Simulation summary

Within r²SCAN, YAl3Ge3 (space group R-3, rhombohedral) is found to have a density of 4.20 g/cm³, an energy above competing phases of -5 meV/atom, a cohesive energy of 4.14 eV/atom and a states at Fermi level of 0.11 per eV per atom.